Calculated properties

Formula, Symmetry, Case, Theory, Remark, Result
TiHfCN, R3m, "neutral Hf vacancy, 64-atom cell, from the pure elements", DFT-PBE, doubtful, defect formation energy 5.06 eV
Ta2NbN3, P-62m, -, DFT-PBEsol, -, volume 11.2 Å³ per atom